When ReNb<sub>2</sub>WS<sub>8</sub> (Pmm2) (biaxial ε<sub>∥</sub> = -1%, (001) plane) is calculated with GFN1-xTB (tight binding) (remark: doubtful: it relaxed to a cell whose proportions differ from the given one's by over 8%), the density of states within about 0.4 eV of the Fermi energy is 0.426 states/eV per atom, the total energy per atom referenced to zero strain is 1.313 meV atom⁻¹ and the average in-plane normal stress (+ tensile, − compressive) is -1.418 GPa.
We ran DFT (PBE) on Hf3ZrNb2N6 (P3m1) (+2.4% biaxial strain in the (0001) plane) and found that its density of states within about 0.4 eV of the Fermi energy is 0.405 states/eV per atom and its average in-plane normal stress (+ tensile, − compressive) is 9.179 GPa.
When Ta2W3MoN6 (P3m1) (+2% biaxial strain in the (11-20) plane) is calculated with r2SCAN+rVV10, the density of states within about 0.4 eV of the Fermi energy is 0.597 states/eV per atom.
We ran r2SCAN+rVV10 on Sb (Cmce) (at 2 GPa) and found that its density of states within about 0.4 eV of the Fermi energy is 0.277 states/eV per atom.
When spinel iron thioindate (+2.4% strain applied along the [001] axis) is calculated with DFT (PBEsol), the density of states within about 0.4 eV of the Fermi energy is 0.383 states/eV per atom, the spin polarization around the Fermi energy is -92.12 %, the maximum spin magnetic moment on a single atom is 3.069 μB, the total energy per atom referenced to zero strain is 2.549 meV atom⁻¹ and the uniaxial tensile stress (negative in compression) is 1.656 GPa.
When Mg<sub>9</sub>ScLu<sub>2</sub> (P-3m1) (with the lattice vectors of Lu<sub>2</sub>ScTl<sub>9</sub>) is calculated with PW91, the density of states within about 0.4 eV of the Fermi energy is 0.848 states/eV per atom.
When Ni<sub>6</sub>Pd<sub>3</sub>Fe<sub>2</sub>Mn (Pmm2) (biaxial ε<sub>∥</sub> = +2.4%, (001) plane) is calculated with DFT (PBE), the density of states within about 0.4 eV of the Fermi energy is 0.799 states/eV per atom, the spin polarization around the Fermi energy is -45.97 % and the maximum spin magnetic moment on a single atom is 3.536 μB.
We ran WC on WS3 (P6/mmm) and found that its density of states within about 0.4 eV of the Fermi energy is 0.548 states/eV per atom.
When Mo<sub>2</sub>Sn<sub>2</sub>S<sub>7</sub>Se (P3m1) (+1.5% strain applied along the [11-20] axis) is calculated with PBE+D3(BJ), the density of states within about 0.4 eV of the Fermi energy is 0.190 states/eV per atom, the total energy per atom referenced to zero strain is 1.865 meV atom⁻¹ and the uniaxial tensile stress (negative in compression) is 1.996 GPa.
We ran DFT (PBEsol) on Ta<sub>5</sub>Zr<sub>2</sub>HfSi<sub>4</sub> (Cmm2) and found that its density of states within about 0.4 eV of the Fermi energy is 0.562 states/eV per atom.
When Ni8GeSi7 (Pm) (+3% uniaxial strain along [100]) is calculated with DFT (PBEsol), the density of states within about 0.4 eV of the Fermi energy is 0.290 states/eV per atom and the uniaxial tensile stress (negative in compression) is 2.660 GPa.
We ran r2SCAN meta-GGA on GaVC2 (P3m1) (-1% biaxial strain in the (0001) plane) (remark: doubtful: the average over energy may be far from the value at the Fermi level itself, and can even change the other way) and found that its density of states within about 0.4 eV of the Fermi energy is 0.308 states/eV per atom.
We ran optB86b-vdW on TiZrHfN<sub>3</sub> (C2) and found that its density of states within about 0.4 eV of the Fermi energy is 0.383 states/eV per atom.
We ran DFT-LDA on Mo<sub>7</sub>NbN<sub>8</sub> (P3m1) (-3% strain along [0001], no Poisson relaxation) and found that its density of states within about 0.4 eV of the Fermi energy is 0.420 states/eV per atom.
We ran r2SCAN meta-GGA on Cu<sub>5</sub>In<sub>3</sub>O<sub>4</sub> (P2) (remark: doubtful) and found that its density of states within about 0.4 eV of the Fermi energy is 0.166 states/eV per atom.
When WCu5 (P6322) (at 12 GPa) is calculated with r2SCAN meta-GGA, the density of states within about 0.4 eV of the Fermi energy is 0.570 states/eV per atom.